Q: What does DFT-PBEsol give for KLaSn2O6 (space group P4/mmm, tetragonal)?
A: The calculated band gap is 1.46 eV.

Task: estimate the DFT-PBEsol result for Bi2WO6 (space group Cmce, orthorhombic) (uniaxial strain ε = +2% along [001]).
Answer: calculated band gap 0.60 eV

Q: What does DFT-PBE give for antiperovskite Ca3SnO (space group Pm-3m, cubic) (lattice parameters set to Ca3PbO values)?
A: The calculated band gap is 0.00 eV.

Q: What does DFT-PBEsol give for NaNbO3 (space group Amm2, orthorhombic) (uniaxial strain ε = -1% along [010])?
A: The calculated band gap is 2.05 eV.
When unstrained NaNbO3 (Pbcm) is measured, the band gap is 3.4 eV (photoconductivity).

Q: What does DFT-PBEsol give for In3GaAl2N6 (space group P3m1, trigonal) (P3m1 ordering, 25% unlike pairs)?
A: The calculated band gap is 0.45 eV.

Task: estimate the PW91 result for a freestanding sheet of CuSnO2 (biaxial strain ε_∥ = +1.5%).
Answer: calculated band gap 0.00 eV

Task: estimate the PBE+SOC result for a freestanding sheet of WMoTe2S2 (biaxial strain ε_∥ = +4.8%).
Answer: calculated band gap 0.00 eV

Q: What does vdW-DF2 give for Cd3S2Se (space group Cm, monoclinic)?
A: The calculated band gap is 0.48 eV.

Q: What does PBEsol+D3 give for Rb2Mg2SbBi (space group P4mm, tetragonal) (lattice parameters set to K2Mg2SbBi values)?
A: The calculated band gap is 0.98 eV.

Q: What does DFT-PBEsol give for NaAgNb2O6 (space group R3)?
A: The calculated band gap is 1.93 eV.

Task: estimate the HSE06@PBE result for CaCd2ZnO4 (space group Pm, monoclinic).
Answer: calculated band gap 2.01 eV

Task: estimate the SCAN result for SrBi2O6 (space group P-31m, trigonal) (uniaxial strain ε = +1.5% along [0001]).
Answer: calculated band gap 1.76 eV
In the lab, unstrained SrBi2O6 (P-31m) shows an optical gap of 2.0 eV (diffuse reflectance).

Q: What does DFT-PBE give for PtAuSn8 (space group C222, orthorhombic) (ε_biax = -2.4% in the (010) plane)?
A: The calculated band gap is 0.00 eV.

Q: What does HSE06@PBE give for SrHfO3 (space group Pm-3m, cubic) (under an applied pressure of 20 GPa)?
A: The calculated band gap is 5.72 eV.
When SrHfO3 (cubic perovskite, Pm-3m) at ambient pressure is measured, the band gap is 6.1 eV.

Task: estimate the DFT-PBE result for Pb3Si5 (space group Amm2, orthorhombic).
Answer: calculated band gap 0.00 eV

Q: What does DFT-HSE06 give for Sr2TiSnO6 (space group Fm-3m)?
A: The calculated band gap is 4.82 eV.

Task: estimate the PBE0@PBE result for KNaTa2O6 (space group P4/mmm, tetragonal).
Answer: calculated band gap 4.62 eV

Q: What does DFT-r2SCAN give for Hf2WMo3N6 (space group P3m1, trigonal) (under biaxial strain of -2.25% in the (0001) plane, other dimensions fixed)?
A: The calculated band gap is 0.00 eV.

Task: estimate the GW (G0W0@PBE) result for PbBr2 (space group Cmce, orthorhombic) (ε_biax = +1% in the (001) plane).
Answer: calculated band gap 3.68 eV
Experimentally, unstrained PbBr2 (Pnma) has a band gap of 4.23 eV (from exciton spectrum).

Q: What does DFT-PBEsol give for Ta2VC3 (space group P-3m1) (-1.6% uniaxial strain along [0001])?
A: The calculated band gap is 0.00 eV.

Task: estimate the revTPSS result for PbGeCTe (space group R3m).
Answer: calculated band gap 0.00 eV

Task: estimate the r2SCAN+SOC result for GePb2C2 (space group R3m) (at 6 GPa).
Answer: calculated band gap 0.00 eV

Q: What does LDA (VWN) give for MnFePtNi (space group Cmmm, orthorhombic)?
A: The calculated band gap is 0.00 eV.

Task: estimate the TPSS result for TiSiO4 (space group F-43m, cubic).
Answer: calculated band gap 4.07 eV